Crystal	Space group	Case	Theory	Remark	Result
tetragonal CuGa3As2Se2	P-4m2	external pressure of 4.5 GPa	DFT (PBEsol)	without LO-TO splitting	top optical phonon 289 cm-1
trigonal As5P3	P3m1	ε_[11-20] = +3%, uniaxial	rVV10	-	density of states within about 0.2 eV of the Fermi level 0.153 states/eV per atom; energy relative to the unstrained cell 6.468 meV/atom; uniaxial stress, positive in tension 2.671 GPa